DFT results

Within MACE-MPA-0 (machine-learned potential), Ni2Si3 (P-4c2, no. 116) is found to have a volume of 12.6 Å³/atom.
Within TM, a neutral Zn vacancy in Sr2Rh3Zn (R-3m) (24-atom cell, from the pure elements) (remark: doubtful: it includes the strain energy of another functional's geometry) is found to have a defect formation energy of 2.51 eV.
TiPd2In(10-10) (P6_3/mmc, no. 194) (3.8 Å thin film) was studied in LDA, where its density of states within about 0.2 eV of the Fermi level equals 1.402 states/eV per atom.
ScInGaAl2N5 (C222_1, no. 20) was studied in HSE06, where its energy of formation equals -1.03 eV/atom.
Within r2SCAN+rVV10, Ca2NiCuSn4(010) (Amm2, no. 38) (8.7 Å thin film) is found to have a work function of 3.80 eV.
Selenium at the oxygen position (4-fold site) in CaGeO3 perovskite (Pnma, no. 62) (substitution level 1/24) was studied in WC (remark: doubtful: it includes the strain energy of another functional's geometry), where its substitution energy equals 5.85 eV.
Hf5Fe4Ga(101) (P4/mmm, no. 123) (9.2 Å thin film) was studied in r²SCAN (remark: doubtful), where its work function equals 3.80 eV.
A neutral scandium vacancy in RbScTe2 (P6_3/mmc, no. 194) (calculated in a cell of 32 atoms) was studied in LDA (remark: doubtful), where its net spin moment of the cell equals 0.970 μB.
A sheet of Hf3TiS2Se6 (C2) (2 layers) was studied in HSEsol, where its calculated smallest direct gap equals 0.843 eV.
A two-dimensional (2D) nanosheet of RhPoBr (C2/m, no. 12) (2 monolayers) was studied in HSE06+D3, where its calculated band gap equals 1.66 eV.
Within r²SCAN, CdZn4Te5 (Cm, no. 8) is found to have a hole mass (harmonic mean over directions) of 0.226 m_e.
Within PBEsol, Cs2CuAuCl2Br4(100) (I4/mmm, no. 139) (14.9 Å thin film) is found to have an electron affinity of 5.11 eV.
Gold at the iridium position in Mg4IrZn (I4/m, no. 87) (substitution level 1/10) was studied in r2SCAN+rVV10, where its density of states within about 0.4 eV of the Fermi level equals 0.391 states/eV per atom.
Within PBEsol, Cs2MnF2Cl4(100) (I4/mmm, no. 139) (10.3 Å thin film) is found to have a surface energy of 0.11 J/m2.
Within HSE06, a neutral Pd vacancy in PtPdAuBi (F-43m) (32-atom cell, from the pure elements) (remark: doubtful: it includes the strain energy of another functional's geometry) is found to have a defect formation energy of 0.40 eV.
Within MACE-MPA-0 (machine-learned potential), copper at the platinum position in La3Pt2Zn4 (C2/m, no. 12) (substitution level 1/6) is found to have a substitution energy of 1.80 eV.
Within PBEsol, the (11-20) surface of NaCrSe2 (R3m) (7.4 Å film) is found to have a surface energy of 0.71 J/m2.
A neutral bismuth antisite on the gallium site in Sc10Ga3Bi3 (P-62m, no. 189) (calculated in a cell of 32 atoms) was studied in PBEsol, where its density of states within about 0.4 eV of the Fermi level equals 0.803 states/eV per atom.
Within MACE-MPA-0 (machine-learned potential), a neutral bismuth vacancy (site 1 of 2) in Pd3Bi (Pmma, no. 51) (Bi-rich case, periodic cell with 32 atoms) is found to have a defect formation energy of 2.57 eV.
Within r²SCAN, Cr substituting for Mn in LaMn2GeSi (I4mm) (1 in 10) is found to have a lattice constant a of 4.230 Å, a lattice constant c of 10.95 Å, a mean distance from the doped site to its 4 nearest neighbours of 2.575 Å and a change in volume per atom of 8.691 %.
BaSrRu2Te2O12 (C2, no. 5) was studied in HSE06, where its net moment equals 0.22 μB/atom.
Within MACE-MPA-0 (machine-learned potential), Zn substituting for As (6-fold site) in alpha-As2Te3 (C2/m) (1 in 12) (remark: doubtful: it includes the strain energy of another functional's geometry) is found to have a substitution energy of -0.20 eV.
Within r²SCAN, V2RhC(11-20) (R3m, no. 160) (4.3 Å thin film) is found to have a surface energy of 2.93 J/m2.
AgCu3 (P4/nmm, no. 129) was studied in r²SCAN, where its volume equals 13.0 Å³/atom.